compound  symmetry  system  functional  remark  result
Ni3Pt2Co  P-3m1  (10-10) surface, t_film = 4.6 Å  hybrid DFT (HSE06)  doubtful: the run may have ended in a false, metastable or unconverged electronic or spin state  net magnetic moment μ 1.0 μB per atom
Ag6La2Ca  P6/mmm  -  HSE12s  -  electronic density of states near the Fermi level (within about 0.4 eV) 0.588 states/eV per atom
TaHfSe2Te2  Cm  two-dimensional crystal, 1 monolayer  DFT (r2SCAN)  -  electronic density of states near the Fermi level (within about 0.2 eV) 0.446 states/eV per atom
full-Heusler AlCo2Mn  -  Ni substituting for Co (Ni_Co), 12.5% Ni doping  DFT-PBEsol  -  electronic density of states near the Fermi level (within about 0.4 eV) 0.557 states/eV per atom; spin polarization around the Fermi energy 60.12 %; net magnetic moment of the simulation cell (spin only) 16.99 Bohr magnetons; largest local spin magnetic moment μ_spin 2.692 Bohr magnetons